Simulation summary

## HfGaGe (Cmcm), (131) surface
DFT (r2SCAN) results
r2SCAN energy change on adsorption of H₂ without dissociation: -0.40 eV

## (10-1) Nb₅SbSe₃ surface (No. 8)
DFT (r2SCAN) results
r2SCAN energy change on adsorption of H₂ without dissociation: -0.36 eV

## (010) Ti₆CCl₁₄ surface (No. 64)
DFT (r2SCAN) results
r2SCAN energy change on adsorption of H₂ without dissociation: -0.17 eV

## (311) NaCr₂O₄ surface (No. 227)
DFT (r2SCAN) results
r2SCAN energy change on adsorption of H₂ without dissociation: -0.16 eV

## (10-10) LiRhCdSn surface (No. 186)
DFT (r2SCAN) results
r2SCAN energy change on adsorption of H₂ without dissociation: -0.08 eV

## (100) rock-salt AgF surface (No. 225)
DFT (r2SCAN) results
r2SCAN energy change on adsorption of H₂ without dissociation: -0.08 eV

## W5ReSi12 (Cmme), (001) surface
DFT (r2SCAN) results
r2SCAN energy change on adsorption of H₂ without dissociation: -0.58 eV

## WNi6Sn (P-3m1), (0001) surface
DFT (r2SCAN) results
r2SCAN energy change on adsorption of H₂ without dissociation: -0.13 eV